## a-InGaZnO4 (low density, 4.75 g/cc), O atom (bonded to 2 In and 1 Ga; 3.24 Å from the defect) at an O vacancy (charge 0; the missing O was bonded to 1 In, 1 Ga and 1 Zn; nearest metals In at 1.7 Å, Ga at 1.7 Å, Zn at 2.4 Å, Ga at 3.0 Å and Zn at 3.7 Å)
LAK on r2SCAN geometries results
remark: such values missed their lab check; a learned potential made the glass
¹⁷O quadrupole coupling C_Q (eQV_zz/h): 4.83 MHz

## amorphous indium-zinc oxide (1:1 In:Zn), O atom (bonded to 3 In and 1 Zn at 1.89 to 2.39 Å), defect-free, melt-quenched sample 4
r²SCAN results
remark: such values missed their lab check; a learned potential made the glass
¹⁷O quadrupole coupling C_Q (eQV_zz/h): 2.35 MHz
η (EFG): 0.88

## amorphous In-Ga oxide (In:Ga = 2:1), O atom (of a hydroxyl; neighbours Ga at 1.92 Å (which has 5 O), In at 2.11 Å (6 O); H at 0.967 Å; 0.97 Å from the defect) at interstitial H (charge -1; as a hydroxyl; nearest metals Ga at 2.4 Å, In at 2.6 Å, In at 2.6 Å, Ga at 2.8 Å and In at 2.9 Å)
HSE06 on r2SCAN geometries results
remark: such values missed their lab check; a learned potential made the glass; metals trap two of the electrons, and in HSE06 such forms are almost never as stable as charge +1
¹⁷O quadrupole coupling C_Q (eQV_zz/h): -6.79 MHz
η (EFG): 0.83

## amorphous 2:2:1 indium-gallium-zinc oxide, O atom (bonded to 1 In and 2 Ga; 2.80 Å from the defect) at interstitial H (charge -1; as H on metal; nearest metals Zn at 1.8 Å, In at 1.8 Å, Ga at 2.5 Å, Ga at 3.1 Å and In at 3.2 Å)
LAK on r2SCAN geometries results
remark: such values missed their lab check; a learned potential made the glass; usually not the lowest form at this charge
¹⁷O quadrupole coupling C_Q (eQV_zz/h): 5.33 MHz